With r2SCAN+D3(BJ), we obtain for the (110) surface of ZnO (space group P42/mnm) (13.7 Å film) a surface energy γ of 1.3 J m⁻².
Calculations on a (100) slab of ordered AlP₀.₄As₀.₆ (space group No. 44) (4.0 Å slab) with PBE+D4 (remark: doubtful: it includes the strain energy of another functional's geometry) yield a surface energy γ of 0.9 J m⁻².